Computed values

DFT (PBEsol) gives the (110) surface of Hf2Ta2NbC5 (I4/mmm, tetragonal) (t_film = 9.0 Å) a work function Φ of 3.5 eV.
DFT (PBEsol) gives the (100) surface of CaTaIr (P4/nmm, tetragonal) (t_film = 6.7 Å) a work function Φ of 3.8 eV.
r2SCAN meta-GGA predicts that the (001) surface of TiNb2 (Cmcm, orthorhombic) (t_film = 9.5 Å) has a work function Φ of 4.6 eV.
MS-B86bl gives the (010) surface of TaNb2Mo3 (Amm2) (4.8 Å film) a work function Φ of 3.6 eV.
HSE06 hybrid DFT gives the (11-20) surface of La6Co2Pd (P-31m) (13.9 Å film) a work function Φ of 2.6 eV.
DFT-LDA predicts that the (100) surface of Pd3Au (I4/mmm, tetragonal) (t_film = 3.9 Å) has a work function Φ of 5.7 eV.
r2SCAN meta-GGA gives the (11-20) surface of TiMo2RuN4 (P-3m1, trigonal) (t_film = 7.1 Å) a work function Φ of 4.1 eV.
DFT (PBEsol) gives the (100) surface of Ba8Au2P (C2/m, monoclinic) (t_film = 13.2 Å) a work function Φ of 2.4 eV.
r2SCAN+SOC gives the (10-10) surface of La2Zn3Al6 (P-62m, hexagonal) (t_film = 13.4 Å) a work function Φ of 3.7 eV.
r2SCAN meta-GGA predicts that the (11-20) surface of Pt2PdSi4 (R-3m, rhombohedral) (t_film = 9.6 Å) has a work function Φ of 4.8 eV.
HSEsol gives the (100) surface of CaAuAl (P4/nmm, tetragonal) (t_film = 19.3 Å) a work function Φ of 3.6 eV.
DFT (PBEsol) gives the (010) surface of TiAl2 (Pmmn, orthorhombic) (t_film = 7.5 Å) a work function Φ of 4.1 eV.
rMS-RPBEl predicts that a (0001)-oriented slab of CoPd (thickness ≈ 8 Å, indexed as {111} in the underlying cubic cell, Pt substituted for the outermost Pd) has a work function Φ of 5.2 eV.
WC predicts that the (010) surface of Ca2Mg3Au2Ga (Cm, monoclinic) (t_film = 10.9 Å) has a work function Φ of 2.8 eV.
WC gives the (010) surface of Y2PdGe (Amm2, orthorhombic) (t_film = 7.7 Å) a work function Φ of 2.7 eV.
HSE12s predicts that the (101) surface of AgCu5Zn4 (P4/mmm, tetragonal) (t_film = 11.4 Å) has a work function Φ of 4.1 eV.
HSE06 hybrid DFT gives the (101) surface of Sr2Ag (I4/mcm, tetragonal) (t_film = 10.5 Å) a work function Φ of 2.6 eV.
DFT-LDA predicts that the (101) surface of TaRh (P4/mmm) (4.6 Å film) has a work function Φ of 5.0 eV.
DFT (PBEsol) gives the (001) surface of FePt2 (I41/amd, tetragonal) (t_film = 23.0 Å) a work function Φ of 5.2 eV.
SCAN+rVV10 gives the (100) surface of SrMg2PtSi (I4mm) (6.6 Å film) a work function Φ of 3.6 eV.
r2SCAN+SOC predicts that the (100) surface of PdAg3 (Pmmn, orthorhombic) (t_film = 11.6 Å) has a work function Φ of 4.5 eV.
HSE06 hybrid DFT gives the (101) surface of Hf4MoGe3 (I4/mcm) (9.3 Å film) a work function Φ of 3.8 eV.
BEEF-vdW predicts that the (110) surface of AgCu3 (P4/mmm, tetragonal) (t_film = 5.7 Å) has a work function Φ of 4.7 eV.
MS-PBEl gives the (110) surface of NiO2F (C2221, orthorhombic) (t_film = 11.9 Å) (remark: doubtful) a work function Φ of 6.3 eV.
DFT (PBEsol) gives the (11-20) surface of Pt2AuCu (R-3m, rhombohedral) (t_film = 12.4 Å) a work function Φ of 5.2 eV.
HSEsol predicts that the (110) surface of Mg4La2PtAg (Amm2, orthorhombic) (t_film = 5.8 Å) has a work function Φ of 3.4 eV.
HSE06 hybrid DFT gives the (110) surface of HfTa3WC5 (I4mm, tetragonal) (t_film = 4.5 Å) a work function Φ of 3.3 eV.
r2SCAN meta-GGA gives a sheet of 1T-TiSSe (P3m1) (3 layers) (remark: doubtful) a work function Φ of 5.6 eV.
r2SCAN meta-GGA gives a (001)-oriented slab of SrPtIn (~14 Å thick, indexed on the ordered crystal's axes, outermost Pt replaced by Ni) a work function Φ of 3.4 eV.
DFT-LDA gives the (100) surface of Co2PtSi2 (P4/mbm) (13.2 Å film) (remark: doubtful: a missing or small moment may come from starting with too little spin, or none) a work function Φ of 5.0 eV.
HISS predicts that the (0001) surface of Ta3Te4 (P63/m, hexagonal) (t_film = 3.6 Å) has a work function Φ of 4.2 eV.
DFT (PBEsol) gives a (101) film of PtIn2 (about 11 Å thick) a work function Φ of 4.4 eV.